Simulation summary

r²SCAN predicts that a neutral missing Ir atom in Ba2IrMnO6 (Fm-3m) (40-atom cell) (remark: doubtful) has a density of states within about 0.4 eV of the Fermi energy of 0.428 states/eV per atom, a spin polarization around the Fermi energy of 63.03 % and a M_tot per cell of 21.17 Bohr magnetons.
r²SCAN+D3(BJ) gives Hf3Zr2S5Se5 (Cm) an atomic volume of 23.9 A^3/atom.
MACE-MPA-0 (machine-learned potential) predicts that Sn at the Sb position in In4PAsSb2 (P-4m2) (1 in 8) has a ΔE_sub of 0.41 eV.
N12 predicts that Ti2IrCo2PtAl2 (P-4m2) has an atomic volume of 13.4 A^3/atom.